intermetallic HfTi2Zn2Al2 (C2/m, no. 12), under biaxial strain of +2.25% in the (001) plane by hybrid DFT (HSE06) -> theoretical band gap 0.0 eV
As2Ga6InSb5 (R3m, no. 160), under biaxial strain of +3% in the (0001) plane by DFT (r2SCAN) -> strain normal to the (0001) plane -1.320 %
intermetallic PdPt5 (C2/m, no. 12) by SCAN -> density of states within about 0.2 eV of the Fermi level 1.636 states/eV per atom
titanium cobalt germanide (TiCo4Ge3) (I4/mmm, no. 139) by DFT-PBEsol -> formation energy -0.3 eV/atom
intermetallic ScCo2Ga4 (I4/mmm, no. 139), under 8 GPa by MS0 -> density of states within about 0.2 eV of the Fermi level 0.516 states/eV per atom, spin polarisation near the Fermi level -34.07 %, largest spin moment on one atom 1.275 μB
intermetallic MnFe2Cd (P4/mmm, no. 123) by DFT (r2SCAN) -> Poisson's ratio (Hill average) 0.290
C12H12S4 (P21/c, no. 14), under 6 GPa by r2SCAN+D3(BJ) -> longest distance from H to its first shell of neighbours 1.092 Å, change in volume -18.28 %
Ba3N3Si (R-3, no. 148) by SCAN (remark: doubtful: it includes the strain energy of another functional's geometry) -> formation energy -0.9 eV/atom
intermetallic Sr2AgAuBi2 (P-4m2, no. 115), +1% uniaxial strain parallel to [100] by DFT (LDA) -> density of states within about 0.2 eV of the Fermi level 0.108 states/eV per atom
NaCl-type LaS by AM05 -> elastic constant C44 23.93 GPa, Poisson's ratio (Hill average) 0.288, longitudinal speed of sound in a polycrystal 5.051 km/s, transverse speed of sound in a polycrystal 2.756 km/s, elastic Debye temperature 313.6 K; vs expt.: Debye temperature 276 K (NaCl type, calorimetric, from specific heat at helium temperatures)
rubidium indium titanium chloride (RbIn2TiCl6) (R3, no. 146), under biaxial strain of +1.5% in the (0001) plane by DFT (r2SCAN) -> theoretical band gap 0.0 eV
gold indium antimonide (Au4In3Sb3) (P3m1, no. 156), under biaxial strain of -2% in the (0001) plane by DFT (r2SCAN) -> lattice constant a 4.494 Å, lattice constant c 13.62 Å, density 10.44 g/cm³, mean distance to the nearest neighbour 2.812 Å, shortest distance from Au to its first shell of neighbours 2.773 Å, longest distance from Au to its first shell of neighbours 3.053 Å
Bi3Sb2ScSe9 (P3m1, no. 156) by MACE-MPA-0+D3(BJ) (machine-learned potential) -> lowest optical phonon at the zone centre (negative if imaginary) 14.50 cm⁻¹
Fe3Pt2Pd3 (P-4m2) by EAM (force field) -> bulk modulus 215 GPa
MnFeSn (Pnma), -3.6% biaxial strain in the (001) plane, other dimensions held by hybrid DFT (HSE06) -> theoretical band gap 0.0 eV
Co3Ir2Si5 (P4/mmm) by DFT (LDA) -> net magnetic moment 0.1 μB/atom
CaI6KNaSr (R3, no. 146) by SevenNet-l3i5 (machine-learned potential) -> volume 45 Å³/atom
intermetallic Ag7In (Fmmm, no. 69), keeping the Ag7Al lattice by TPSS -> density of states within about 0.2 eV of the Fermi level 0.276 states/eV per atom
HLaO (F-43m, no. 216) by DFT (r2SCAN) -> volume 15 Å³/atom
lead cadmium telluride (Pb3CdTe4) (R-3m, no. 166) by HLE17 -> mean electron effective mass 0.17 m_e
tin iridium oxide (SnIr3O8) (Immm, no. 71) by r2SCAN+rVV10 -> volume 11 Å³/atom
Nb2Mo5 (C2/m) by DFT-PBEsol (remark: without LO-TO splitting) -> highest zone-center phonon frequency 266 cm-1
Pb4Se5Sn2Te (P3m1, no. 156) by hybrid DFT (HSE06) -> theoretical band gap 0.4 eV
Al4SiSnTe2 (I-4, no. 82) by PBEsol+D3(BJ) (remark: doubtful: it includes the strain energy of another functional's geometry) -> formation energy 0.0 eV/atom
barium strontium cobalt phosphide (BaSrCo4P8) (P4/mmm, no. 123), under biaxial strain of +1% in the (001) plane by DFT (r2SCAN) -> density of states within about 0.4 eV of the Fermi level 0.542 states/eV per atom, mean in-plane stress, positive in tension 2.144 GPa
zirconium cobalt nickel silicide (Zr2Co3NiSi4) (P-4m2, no. 115) by DFT (LDA) -> elastic constant C33 348.8 GPa, elastic constant C44 122.8 GPa, largest spin moment on one atom 0.000 μB, Poisson's ratio (Hill average) 0.271, longitudinal speed of sound in a polycrystal 7.215 km/s, transverse speed of sound in a polycrystal 4.042 km/s
V8CrMn (C2/m) by DFT (r2SCAN) -> density of states within about 0.2 eV of the Fermi level 1.199 states/eV per atom
C2O4Pt (P21/c, no. 14) by DFT (LDA) -> formation energy -1.0 eV/atom
F6Ge2Mn (P-1, no. 2) by PBEsol+DMFT -> largest lasting moment of a d shell in the paramagnet 4.915 μB, largest instantaneous moment of a d shell 4.924 μB
vanadium iridium cobalt germanide (VIrCoGe) (P4mm, no. 99) by DFT-PBEsol -> lowest optical phonon at the zone centre (negative if imaginary) 79.05 cm⁻¹
As4Te3S3 (Cm), +1.2% biaxial strain in the (001) plane by DFT (LDA) -> theoretical smallest direct gap 0.837 eV
intermetallic Co4Ru3Al (Cm, no. 8) by DFT-PBEsol -> density 9.935 g/cm³, mean distance to the nearest neighbour 2.441 Å, lattice constant a 8.812 Å, lattice constant b 2.667 Å, lattice constant c 8.484 Å, β of the conventional cell 108.4 °